Simulation summary

Within DFT-r2SCAN, half-Heusler MgNiSb (F-43m) is found to have an average volume of magnesium atoms by Bader partitioning of 6.0 Å³, an average volume of nickel atoms by Bader partitioning of 18.6 Å³ and an average volume of antimony atoms by Bader partitioning of 30.4 Å³. Ra3SeS2 (P-3m1, no. 164) was studied in r²SCAN+rVV10, where its average volume of radium atoms by Bader partitioning equals 32.8 Å³, its average volume of selenium atoms by Bader partitioning equals 44.1 Å³ and its average volume of sulfur atoms by Bader partitioning equals 39.4 Å³. Within r²SCAN+U, ZnNi7Fe16O32 (P1, no. 1) is found to have an average volume of zinc atoms by Bader partitioning of 10.6 Å³, an average volume of nickel atoms by Bader partitioning of 8.4 Å³, an average volume of iron atoms by Bader partitioning of 8.3 Å³ and an average volume of oxygen atoms by Bader partitioning of 12.0 Å³. Within r²SCAN+U, Sr4CuZnW2O12 (P4/m) is found to have an average volume of strontium atoms by Bader partitioning of 15.8 Å³, an average volume of copper atoms by Bader partitioning of 8.6 Å³, an average volume of zinc atoms by Bader partitioning of 8.4 Å³, an average volume of tungsten atoms by Bader partitioning of 8.3 Å³ and an average volume of oxygen atoms by Bader partitioning of 12.7 Å³.